According to DFT (PBE), baddeleyite-type NbNO in P21/c has a hole mass (harmonic mean over directions) of 1.224 m_e.
At the DFT (PBE) level, Ag2ScAlO4 in #187 (remark: doubtful) shows a hole mass (harmonic mean over directions) of 1.641 m_e.
At the DFT (PBEsol) level, YSc6InN8 in #12 shows a hole mass (harmonic mean over directions) of 0.378 m_e.
At the DFT (PBEsol) level, Ba2SrTi3O9 in Cmmm (at 20 GPa) (remark: doubtful) shows a hole mass (harmonic mean over directions) of 1.065 m_e.